Cs$_{2}$CmF$_{6}$ (space group P-3m1) was studied in r2SCAN, where its formation energy equals -3.3 eV/atom.
Within r2SCAN, YbGaAl (space group P6$_{3}$/mmc) is found to have an optical dielectric constant (real part, 633 nm) of 4.4 and an ε$_{2}$ at 633 nm of 22.
Ni$_{2}$In$_{9}$ (space group P2/m) was studied in r2SCAN, where its shortest Ni–In bond length equals 2.62 Å and its smallest indium–indium separation d$_{min}$ equals 3.02 Å.
zinc aluminum selenide (space group I-42m) was studied in r2SCAN, where its second-order elastic constant C$_{11}$ equals 70.4 GPa, its second-order elastic constant C$_{12}$ equals 43.7 GPa, its second-order elastic constant C$_{13}$ equals 30.7 GPa, its second-order elastic constant C$_{33}$ equals 67.3 GPa, its second-order elastic constant C$_{44}$ equals 33.8 GPa and its second-order elastic constant C$_{66}$ equals 48.0 GPa.
Within HSE06, Ca$_{2}$GaNbO$_{6}$ (space group C2/m) is found to have a calculated direct band gap of 5.06 eV and a calculated band gap with SOC of 5.05 eV.
Within r2SCAN, NdAuSb (space group P6$_{3}$/mmc) is found to have a formation energy of -1.1 eV/atom.
Within r2SCAN shifted to the HSE06 gap, YbMg2RuH8 (space group P-3m1) is found to have a calculated onset–gap separation (E$_{onset}$ − E$_{gap}$) of 0.25 eV, an absorption threshold for vertical transitions at α = 10 μm⁻¹ of 2.25 eV, an α$_{direct}$ at λ = 589 nm of 0.00 per μm and a photovoltaic efficiency limit of a 0.5 μm film from direct optical transitions of 16.2 %.
Within r2SCAN+rVV10, NiNF (space group P-3m1) is found to have a width of the fully spin-polarized energy window below the VBM of 0.10 eV and an opposite-spin CBM relative to the overall CBM of 1.85 eV.
Within r2SCAN+rVV10 shifted to the HSE06 gap, MgZnTe2 (space group Pna21) is found to have an absorption threshold for vertical transitions at α = 1 μm⁻¹ of 2.90 eV, a calculated onset–gap separation (E$_{onset}$ − E$_{gap}$) of 0.06 eV, an absorption threshold for vertical transitions at α = 10 μm⁻¹ of 3.73 eV, an α$_{direct}$ at λ = 589 nm of 0.00 per μm and a photovoltaic efficiency limit of a 0.5 μm film from direct optical transitions of 5.7 %.
Within r2SCAN, Fe3Co4Ge2 (space group P-3m1) is found to have an electronic DOS at the Fermi energy of 0.53 per eV per atom.
CsSrScBr$_{6}$ (space group P-31c) was studied in r2SCAN+rVV10, where its splitting of the top two valence bands equals 0.00 eV.
Within r2SCAN, Pt$_{3}$As$_{2}$ (space group C2/c) is found to have a resistivity × MFP, worst axis of 22.1 ×10⁻¹⁶ Ω m².